With transition-state theory on optB88-vdW//r2SCAN+rVV10, we obtain for the reaction Ru(EtCp)2 → C14H17Ru* + H* (by C-H scission, with the H going to the surface's O; Ru(EtCp)2 = bis(ethylcyclopentadienyl)ruthenium) at a full inhibitor layer of butanethiol (bound by BuSH → C4H9S* + ½ H2; 5.7 per nm²) on Ru(0001), with a quarter layer of O in hcp hollows (2×2) (1.76 nm² cell, gas at 10 Pa) (remark: not checked against measurements; from a constrained structure, not a true saddle; the inhibitors move aside, over an unknown barrier; with estimated vibrations) a Arrhenius activation energy of the reaction from the adsorbed state (250 °C) of 4.95 eV, a log10 of the rate constant of the reaction from the adsorbed state in s⁻¹ (250 °C) of -34.2 and a log10 of the reaction probability per collision (250 °C) of -47.2. Calculations on bis(ethylcyclopentadienyl)ruthenium adsorbed on a full inhibitor layer of octylphosphonic acid (bound by OctPO3H2 + OH* → PC8H18O3* + H2O; 4.1 per nm²), less one molecule per cell, on amorphous SiO2 with 4.1 OH/nm² (cell footprint 1.45 nm²) with HSE06-D3(BJ)//r2SCAN+rVV10 (remark: not checked against measurements; one patch of a glass that a learned potential made; the reference layer relaxed to a lower form; the slab has a lower form) yield a molecular adsorption energy (negative if bound) of -0.72 eV. With transition-state theory on optB88-vdW//r2SCAN+rVV10, we obtain for the reaction MoOF4 → MoF4* + O* at a full inhibitor layer of aniline (bound by aniline → C6H6N* + ½ H2; 2.7 per nm²), less one molecule per cell, on clean (110) facet of W (supercell area 1.48 nm², p_gas = 10 Pa) (remark: not checked against measurements; from a constrained structure, not a true saddle; the product can fall back, so it assumes a further step that takes 1 s; with estimated vibrations) a log10 of the net rate per site in s⁻¹, ignoring competing reactions (250 °C) of 3.3, a log10 of the net rate per site in s⁻¹, ignoring competing reactions (400 °C) of 2.8 and a log10 of the net rate per site in s⁻¹, ignoring competing reactions (550 °C) of 2.4. With HSE06-D3(BJ)//r2SCAN+rVV10, we obtain for tetrakis(dimethylamido)hafnium adsorbed on a full inhibitor layer of benzotriazole (bound by benzotriazole + OH* → C6H4N3* + H2O; 4.2 per nm²) on amorphous HfO2 with 6.7 OH per nm² (1.19 nm² cell) (remark: not checked against measurements; one patch of a glass that a learned potential made) a molecular adsorption energy (negative if bound) of -0.85 eV. Calculations on hydridodimethylaluminium adsorbed on a full inhibitor layer of aniline (bound by aniline → C6H6N* + ½ H2; 5.4 per nm²) on clean (111) facet of Cu (cell footprint 1.48 nm²) with rev-vdW-DF2//r2SCAN+rVV10 (remark: not checked against measurements) yield a molecular adsorption energy (negative if bound) of -0.36 eV. With transition-state theory on optB88-vdW//r2SCAN+rVV10, we obtain for H2 adsorbed on amorphous Si3N4 with 4.3 NH2 and 4.3 NH per nm², carrying the product of N-H* + Ru(EtCp)(NC4H4) → N-Ru(EtCp)* + pyrrole (supercell area 1.16 nm², p_gas = 10 Pa) (remark: not checked against measurements; one patch of a glass that a learned potential made; the precursor's own reaction is doubtful; the slab has a lower form) a log10 of the equilibrium fractional coverage by the intact molecule, ignoring reactions (250 °C) of -7.3. With transition-state theory on rev-vdW-DF2//r2SCAN+rVV10, we obtain for bis(ethylcyclopentadienyl)ruthenium adsorbed on a full inhibitor layer of butanethiol (bound by BuSH → C4H9S* + H*; 2.5 per nm²), less one molecule per cell, on pristine TiC(100) (cell footprint 1.21 nm²) (remark: not checked against measurements; with estimated vibrations) a Arrhenius activation energy of molecular desorption (250 °C) of 0.97 eV, a log10 of the rate constant of molecular desorption in s⁻¹ (150 °C) of 6.7, a log10 of the rate constant of molecular desorption in s⁻¹ (250 °C) of 8.9 and a log10 of the rate constant of molecular desorption in s⁻¹ (350 °C) of 10.4. With r2SCAN+rVV10, we obtain for (dimethylamino)trimethylsilane adsorbed on clean (111) facet of Rh (cell footprint 0.99 nm²) (remark: r2SCAN+rVV10's magnetism here may be an artefact) a change in the cell's dipole moment on adsorption (positive if its positive end points outward) of 0.83 e Å, a change in work function on adsorption of -1.53 eV, a zero-point correction to the adsorption energy of -0.01 eV and a harmonic entropy of adsorption (250 °C, 1 bar) of -206 J/(mol K).